First-principles data

Q: What does DFT-r2SCAN give for TaNb4Mn4P4 (No. 87)?
A: The shear modulus G is 115 GPa and the Young's modulus (Y) is 288 GPa.